First-principles data

* CaF2 (calcium difluoride) in Fm-3m, cubic, O–Y defect pair (O_F–Y_Ca), charge 0, atom: Y with 1 O at 2.09 Å and 7 F at 2.31 to 2.46 Å, part of the defect: PBEsol ΔSCF on r2SCAN geometries (remark: such values missed their lab check, which had only other elements) Y 3d BE shift referenced to the yttrium-on-calcium defect with charge +1 -1.60 eV
* sapphire (aluminum(III) oxide), Y–Y defect pair (Y_Al–Y_Al), charge 0, atom: Y with 9 O at 2.05 to 3.06 Å, part of the defect: HSE06 ΔSCF on r2SCAN geometries (remark: such values missed their lab check, which had only other elements) Y 3d BE shift referenced to the yttrium-on-aluminum defect with charge 0 0.05 eV
* ZrSiO4 (zirconium(IV) silicate) in I41/amd, tetragonal, F–Y defect pair (F_O–Y_Zr), charge 0, atom: Y with 7 O at 2.16 to 2.40 Å and 1 F at 2.33 Å, part of the defect: r2SCAN ΔSCF (remark: such values missed their lab check, which had only other elements) Y 3d BE shift referenced to the yttrium-on-zirconium defect with charge -1 0.58 eV, Y 3d BE shift due to initial-state effects, relative to the Y-on-Zr defect at q = -1 0.58 eV, final-state contribution to the Y 3d core-level shift relative to Y on the Zr site in charge state -1 0.00 eV
* 2H-aluminium nitride, Sc–Y defect pair (Sc_Al–Y_Al), charge 0, atom: Y with 5 N at 2.16 to 2.99 Å, part of the defect: r2SCAN ΔSCF (remark: such values missed their lab check, which had only other elements) Y 3d BE shift referenced to the yttrium-on-aluminum defect with charge 0 -0.03 eV, Y 3d BE shift due to initial-state effects, relative to the Y-on-Al defect at q = 0 -0.01 eV, final-state contribution to the Y 3d core-level shift relative to Y on the Al site in charge state 0 -0.02 eV
* cubic yttrium sesquioxide, Al–F defect pair (Al_Y–F_O), charge +1, on the Y site with 6 O at 2.25 to 2.33 Å, atom: Y with 5 O at 2.21 to 2.41 Å and 1 F at 2.31 Å, 2.3 Å from the defect: HSE06 ΔSCF on r2SCAN geometries (remark: such values missed their lab check, which had only other elements) yttrium 3d core-electron binding energy minus its value at the same site in the defect-free lattice 0.72 eV, Y 3d BE shift referenced to the mean over Y sites in the pristine host 0.80 eV
* m-zirconium(IV) oxide, Y–H defect pair (Y_Zr–H_i), charge 0, atom: Y with 7 O at 2.16 to 2.36 Å and 1 H at 2.73 Å, part of the defect: PBEsol ΔSCF on r2SCAN geometries (remark: such values missed their lab check, which had only other elements) Y 3d BE shift referenced to the yttrium-on-zirconium defect with charge -1 0.35 eV